Simulation summary

According to r2SCANh, KMnTe$_{2}$ (I-4m2) has a density ρ of 4.25 g/cm^3.
According to r2SCAN+rVV10, Zn$_{3}$HfS$_{5}$ (Pm) has a density ρ of 4.86 g/cm^3, a formation energy with respect to competing phases of 99 meV per atom and a crystal binding energy relative to isolated atoms of 4.16 eV per atom.
According to r²SCAN, Ca$_{3}$RuInP$_{4}$ (Pmn2$_{1}$) has a density ρ of 3.74 g/cm^3, a crystal binding energy relative to isolated atoms of 4.08 eV per atom and a D(E$_{F}$) of 0.159 per eV per atom.
According to r²SCAN, CoNiB (Pnma) has a density ρ of 8.15 g/cm^3, a formation energy with respect to competing phases of 62 meV per atom, a crystal binding energy relative to isolated atoms of 5.37 eV per atom and a D(E$_{F}$) of 0.60 per eV per atom.
At the r²SCAN level, Ta$_{4}$Ge (C2) shows a density ρ of 15.06 g/cm^3, a formation energy with respect to competing phases of 82 meV per atom, a crystal binding energy relative to isolated atoms of 7.32 eV per atom and a D(E$_{F}$) of 0.71 per eV per atom.
According to r2SCAN+U, MnGeBO$_{5}$ (Cmme) has a density ρ of 4.74 g/cm^3 and a formation energy with respect to competing phases of 131 meV per atom.
At the r2SCAN+U level, LiCo11O12 (C2/m) shows a density ρ of 6.17 g/cm^3 and a formation energy with respect to competing phases of 39 meV per atom.
According to r²SCAN, Mg2NiTi5N8 (C2/m) has a density ρ of 4.99 g/cm^3, a formation energy with respect to competing phases of 39 meV per atom, a crystal binding energy relative to isolated atoms of 5.85 eV per atom and a D(E$_{F}$) of 0.27 per eV per atom.
According to r²SCAN, Hf2GeN4 (Pmma) has a density ρ of 9.47 g/cm^3, a formation energy with respect to competing phases of 0 meV per atom, a crystal binding energy relative to isolated atoms of 6.41 eV per atom and a D(E$_{F}$) of 0.08 per eV per atom.
At the r2SCAN+rVV10 level, ZrRuF8 (P-1) shows a density ρ of 4.42 g/cm^3, a formation energy with respect to competing phases of 31 meV per atom and a crystal binding energy relative to isolated atoms of 4.96 eV per atom.
According to r²SCAN, Ba$_{2}$HfNb$_{4}$O$_{9}$ (P4/mmm) has a density ρ of 7.40 g/cm^3, a formation energy with respect to competing phases of 1 meV per atom, a crystal binding energy relative to isolated atoms of 6.83 eV per atom and a D(E$_{F}$) of 0.16 per eV per atom.
At the r²SCAN level, Sc$_{2}$MoO$_{6}$ (P321) shows a density ρ of 4.47 g/cm^3, a formation energy with respect to competing phases of 34 meV per atom and a crystal binding energy relative to isolated atoms of 6.49 eV per atom.
According to r²SCAN, SrW$_{2}$O$_{7}$ (P1) has a density ρ of 6.47 g/cm^3, a formation energy with respect to competing phases of 26 meV per atom and a crystal binding energy relative to isolated atoms of 6.40 eV per atom.
At the r²SCAN level, Mg3Ga2O4 (R-3m) (no spin) shows a density ρ of 4.51 g/cm^3, a crystal binding energy relative to isolated atoms of 4.77 eV per atom and a D(E$_{F}$) of 0.055 per eV per atom.
At the r²SCAN level, Sc$_{4}$Nb$_{2}$C$_{3}$O$_{3}$ (P-3m1) shows a density ρ of 5.47 g/cm^3, a formation energy with respect to competing phases of 70 meV per atom, a crystal binding energy relative to isolated atoms of 7.04 eV per atom and a D(E$_{F}$) of 0.23 per eV per atom.
According to r2SCAN+rVV10, Co$_{3}$Ag$_{3}$Sb$_{4}$ (P3) has a density ρ of 9.15 g/cm^3, a formation energy with respect to competing phases of 110 meV per atom, a crystal binding energy relative to isolated atoms of 3.54 eV per atom and a D(E$_{F}$) of 0.45 per eV per atom.